First-principles data

When the recoil ejection of NH3 from the surface of initially bare TiN(100), then modified (added H: 11.2 per nm²) (kick along the outward normal to the group NH3 as a whole, which has 1 N-Ti bond to the surface and whose N lies 0.49 Å below the highest atom, 0.71 nm² cell at 0 K) is calculated with r2SCAN molecular dynamics (remark: not checked against measurements), the outward kinetic energy left to the NH3 once it has escaped (estimated after a recoil of 1.191 eV) is 0.07 eV and the outward kinetic energy left to the NH3 once it has escaped (estimated after a recoil of 1.944 eV) is 0.78 eV.